DFT results

Crystal	Symmetry	Functional	Result
Eu2YbTaO6	C2/m	r2SCAN	resistivity times mean free path along worst axis 153 ×10⁻¹⁶ Ω m²; spin polarisation of current 100 %
Sc2Au8Al	Immm	r2SCAN	resistivity times mean free path along worst axis 43.4 ×10⁻¹⁶ Ω m²
HfZrFe10	Pmmm	r2SCAN	resistivity times mean free path along worst axis 16.1 ×10⁻¹⁶ Ω m²; spin polarisation of current 26 %
ScHfAg4	P4/mmm	r2SCAN	resistivity times mean free path along worst axis 83.6 ×10⁻¹⁶ Ω m²